First-principles data

harmonic transition-state theory on r²SCAN+rVV10//rev-vdW-DF2 predicts that the elementary step Rh(acac)3* → Rh(acac)2* + acac* on Rh(211) with 1.1 acac nm⁻² preadsorbed (1.78 nm² cell, acac: acetylacetonate) (remark: the same calculation in rev-vdW-DF2 missed its lab check on clean surfaces' barriers; any barrier to entering the layer is left out; DFT didn't follow the whole path; the slab's lower magnetic state isn't used; may be too fast, as any rise to the separated fragments isn't counted) has a base-10 logarithm of the reaction probability per incident gas molecule at 300 °C, if not blocked by the layer of 0.0.

harmonic transition-state theory on RPBE//rev-vdW-DF2 gives the reaction (CH3)3CNH2* → CH3C(CH2)(CH3)NH2* + H* on Mo(110) precovered with 1.7 PhEt per nm² (1.75 nm² cell, PhEt: ethylbenzene) (remark: the layer rearranges into a higher form than its reference, and a lower one may exist; the search may have missed a lower arrangement of the layer; any barrier to entering the layer is left out; may be too fast, as any rise to the separated fragments isn't counted) a base-10 logarithm of the reaction probability per incident gas molecule at 300 °C, if not blocked by the layer of -16.9.

harmonic transition-state theory on optB88-vdW//rev-vdW-DF2 gives the elementary step CH3CH(CH3)OH* → CH3CH(CH3)O* + H* over Ru(0001) in the presence of 1.3 adsorbed PhEt molecules per nm² (1.59 nm² cell, PhEt: ethylbenzene) (remark: the same calculation in rev-vdW-DF2 missed its lab check on clean surfaces' barriers; any barrier to entering the layer is left out; may be too fast, as any rise to the separated fragments isn't counted) a base-10 logarithm of the reaction probability per incident gas molecule at 300 °C, if not blocked by the layer of -0.3.

harmonic transition-state theory on RPBE//rev-vdW-DF2 gives the reaction Ir(acac)(CO)2* → Ir(CH3C(O)CC(CH3)O)(CO)2* + H* on Ir(111) precovered with 15.5 Zn per nm² (1.61 nm² cell, acac: acetylacetonate) (remark: may be too fast, as any rise to the separated fragments isn't counted) a log10 of the reactive sticking coefficient at 300 °C of -41.0.

harmonic transition-state theory on optB88-vdW//rev-vdW-DF2 predicts that SiHCl3* → SiHCl2* + Cl* on Co/Si-terminated CoSi(100) with 1.3 iPr-amd per nm² (1.56 nm² cell, iPr-amd: N,N'-diisopropylacetamidinate) (remark: the same calculation in rev-vdW-DF2 missed its lab check on clean surfaces' barriers; any barrier to entering the layer is left out; the saddle is mainly another motion than the bond's breaking) has a base-10 logarithm of the reaction probability per incident gas molecule at 300 °C, if not blocked by the layer of -0.2.

harmonic transition-state theory on rev-vdW-DF2 predicts that the surface reaction SiF4(ad) → SiF3(ad) + F(ad) on the Si termination of tetragonal WSi2(112) in the presence of preadsorbed Si (14.5 atoms per nm²) (1.24 nm² cell) (remark: this method missed its lab check on clean surfaces' barriers; the barrier may be far too high, as the path may not begin at the reactant's lowest pose; the search may have missed a lower arrangement of the layer; DFT didn't follow the whole path) has a log10 of the reactive sticking coefficient at 300 °C of -7.4.